[r²SCAN+rVV10] AuKF6 in R-3: bulk modulus = 27 GPa
[r²SCAN+rVV10] ordered MoTe1.5S0.5 in P63/mmc: volume = 24.0 A^3/atom